Co₃Si (Cmcm, no. 63)
functional: WC
calculated band gap: 0.00 eV
experiment: Co3Si (phase not stated): band gap 0 eV (metallic, no gap)

AgNi2IO6 (R3), -1% biaxial strain in the (0001) plane
functional: DFT-HSE06
remark: not the ground state
calculated band gap: 2.13 eV

Mo₂O₂ICl₇ (P1, no. 1), under biaxial strain of -0.75% in the (100) plane
functional: r²SCAN+rVV10
calculated band gap: 0.75 eV

Na₅H₄F (R-3m, no. 166), +1% biaxial strain in (0001), no Poisson relaxation
functional: DD-r²SCANH
calculated band gap: 6.44 eV

Pd₂CuIn (P4/mmm, no. 123), under biaxial strain of +2% in the (110) plane
functional: DFT-HSE06
calculated band gap: 0.00 eV

Ag₄Co (Ibam, no. 72), under uniaxial strain of +1.5% in the [100] direction
functional: DFT-HSE06
calculated band gap: 0.00 eV

PbFeC₂O₆ (R-3m, no. 166)
functional: DFT-PBEsol
remark: doubtful: the gap is so narrow that the bands may be crossed or inverted
calculated band gap: 0.09 eV

Ti₂TaMoC₃ (P-1, no. 2), under biaxial strain of -0.5% in the (010) plane
functional: DFT-r2SCAN
calculated band gap: 0.00 eV